ωB97M-V/SMD//B3LYP-D4 with no outer waters predicts that [Zn(NH₃)(OH)(H₂O)₃]⁺(aq) (five-coordinate TBP, S = 0) has a WBI(Zn–NH3) of 0.20, a Zn–OH Wiberg bond index of 0.25, a lowest Zn–OH2 Wiberg bond index of 0.08 and a highest WBI among the Zn–H2O bonds of 0.11.
HSE06 on r2SCAN geometries predicts that an O atom (neighbours Zn at 1.79 Å (which has 3 O), Ga at 1.87 Å (4 O), In at 2.39 Å (6 O); 3.52 Å from the defect) at an O vacancy (charge +1; the missing O was bonded to 1 In, 1 Ga and 2 Zn; nearest metals Zn at 2.1 Å, Ga at 2.2 Å, In at 2.4 Å, Zn at 2.9 Å and Zn at 2.9 Å) in reduced-density amorphous InGaZnO₄ (ρ = 4.75 g cm⁻³) (remark: not checked against measurements; a learned potential made the glass; this form is never the stable one in HSE06) has a Fermi contact coupling A_iso of ¹⁷O of -20.2 MHz, a ¹⁷O hyperfine principal value (smallest in magnitude) of -12.6 MHz, a principal value of A(¹⁷O) with the second-largest magnitude of -12.7 MHz and a ¹⁷O hyperfine principal value (largest in magnitude) of -35.2 MHz.
r2SCAN+rVV10 gives Hf-substituted perovskite CaTiO₃ (6 Hf on Ti sites per 8 formula units) (stress-free P1 structure, one SQS configuration, axes of the pseudocubic cell with a ≤ b ≤ c) (remark: not checked against measurements; the cell is polar, so this may be a frozen ferroelectric's response; includes local shifts around the defects) an ionic polarization calculated from formal charges of 5.4 μC/cm2.
r2SCAN meta-GGA gives a zirconium vacancy in Zr₃Al (Pm3̄m, no. 221) a defect relaxation volume (216-site supercell) of -9.4 Å³ and a shortest vacancy–Zr distance of 3.01 Å.